Calculated properties

1. Cs2Tl3Cl5 (space group C2/m, No. 12), (010) surface plane, 6.8 Å thick layer: DFT (PBEsol) ionization energy 4.72 eV